With PBE0-D3(BJ)/SMD//B3LYP-D4, we obtain for the bond-cleaving attack of water, assisted by F⁻, on the Si–N bond of the Si3N4 cluster model SiF3-N(SiH3)2 in the aqueous phase (associative pathway, 3 additional explicit waters, etchant concentration 1 mol/L) (remark: this method missed its lab check) a free energy of the adduct INT4 relative to the isolated reactants at 25 °C of -19.2 kJ mol⁻¹, a Gibbs energy change from the separated reactants to the fifth intermediate (adduct) at 25 °C of 18.5 kJ mol⁻¹ and a relative free energy of the product complex (PC) at 25 °C, with the sum of the isolated reactants set to zero of -28.4 kJ mol⁻¹.
Calculations on the aqueous cleavage of the Si-N bond of Si(NH2)2F-NHSiH3 (a cluster model of silicon nitride) by NH2OH (by its O) (associative pathway, 3 additional explicit waters, etchant concentration 1 mol/L) with ωB97M-V/SMD//B3LYP-D4 (remark: this method missed its lab check) yield a free energy of the adduct INT4 relative to the isolated reactants at 25 °C of 8.8 kJ mol⁻¹, a Gibbs energy of the fifth transition state relative to the separated reactants (Si-O forms, 25 °C) of 39.1 kJ/mol, a Gibbs energy change from the separated reactants to the fifth intermediate (adduct) at 25 °C of -40.0 kJ mol⁻¹, a relative free energy ΔG of the adduct intermediate Int6 at 25 °C with the separated reactants taken as zero of 15.0 kJ mol⁻¹, a free energy of the seventh intermediate, an adduct, with respect to the isolated reactants at 25 °C of 4.6 kJ mol⁻¹ and a Gibbs energy of the eighth transition state relative to the separated reactants (Si-N breaks, 25 °C) of 6.5 kJ/mol.